[hybrid DFT (HSE06)] silicon dangling bond with C_2O back-bonds near the interface of a SiO₂ layer on 3C-SiC(001), 0.8 Å into the 3C-SiC from interface 1, total charge 0, reaction: Si• + HF → Si-F + H (remark: one path at one site in one model; the released atom ends up bonded, not free; not checked against measurements): forward barrier = 1.57 eV